MN15-L run on TiFe3Al2 (space group No. 123), -3.6% biaxial strain parallel to (001), zero out-of-plane strain finished: density of electronic states g(E) within roughly 0.2 eV on either side of the Fermi level = 0.595 states/eV per atom, spin polarization near EF = -43.54 %, largest on-site spin moment = 2.243 Bohr magnetons